First-principles data

At the ωB97M-V//r2SCAN+rVV10 level, the etch step (*Si)2(*SiH)Si(OH) + HF(g) → (*Si)(*SiH)SiF(OH) + *SiH (HF breaking the Si-Si back bond) on half-OH, half-H terminated Si(100)-(2×1) surface (one of each per dimer, every OH on the same side of the row) (cell area 1.18 nm²) (remark: r2SCAN+rVV10 missed its lab check on barriers) shows an activation barrier (from the adsorbed state) of 1.91 eV, a transition-state energy (relative to the separated reactants) of 1.24 eV and a reverse barrier of 2.17 eV.